Calculated properties

| crystal | space group | case | lab value | theory | ionization potential (IP) [eV] |
|---|---|---|---|---|---|
| rock-salt GaN | Fm-3m | (001) surface, 12.7 Å film | GaN (P63mc): ionisation energy 7.5 eV (p-type; sum of electron affinity and band gap) | PBEsol+D3 | 4.79 |
| Zn2CdO3 | Cmc21 | (100) surface, 15.4 Å film | - | r2SCAN+D4 | 6.53 |